Calculated properties

gaseous Sc(OH)(OiPr)2⁺, doublet, cation of: hydroxodiisopropoxoscandium
functional: ωB97X-D3(BJ)
lowest Hirshfeld spin population on one isopropoxo ligand: 0.02
highest Hirshfeld spin population on one isopropoxo ligand: 0.97